First-principles data

Task: estimate the CCSD(T)//ωB97X-D3(BJ) result for dissociative electron attachment to gas-phase SiH3(OH) forming OH⁻ and SiH3 (remark: not checked against measurements).
Answer: thermochemical threshold Eth(0 K) 3.46 eV

Task: estimate the HSE06 on r2SCAN geometries result for an O atom (bonded to 1 In and 3 Zn; 3.49 Å from the defect) at interstitial H (charge -1; as a hydroxyl; nearest metals Zn at 2.3 Å, In at 2.4 Å, In at 2.7 Å, In at 2.8 Å and In at 3.0 Å) in amorphous In-Ga-Zn oxide (In:Ga:Zn = 3:1:2) (remark: such values missed their lab check; a learned potential made the glass; metals trap two of the electrons, and in HSE06 such forms are almost never as stable as charge +1; includes a lasting rearrangement of the glass).
Answer: ¹⁷O QCC (C_Q) -2.38 MHz

Task: estimate the rev-vdW-DF2 result for I adlayer on the Si-terminated t-MoSi2(112) surface (in-plane cell area 1.24 nm²) (remark: the surface itself rearranges).
Answer: eΦ at an adsorbate coverage of 8.1 per nm² 4.94 eV, average Bader charge per adsorbate at a coverage of 8.1 nm⁻² -0.34 e, eΦ at an adsorbate coverage of 8.9 per nm² 4.92 eV, average Bader charge per adsorbate at a coverage of 8.9 nm⁻² -0.32 e, eΦ at an adsorbate coverage of 9.7 per nm² 4.74 eV and average Bader charge per adsorbate at a coverage of 9.7 nm⁻² -0.32 e

Q: What does B2GP-PLYP-D3(BJ)//ωB97X-D3(BJ) give for the gas-phase dissociation Ir(MeCp)(CO)2 → Ir(MeCp)(CO) + CO (remark: not checked against measurements; a ground state's spin is unsure)?
A: The bond strength (BDE, 0 K) is 3.22 eV.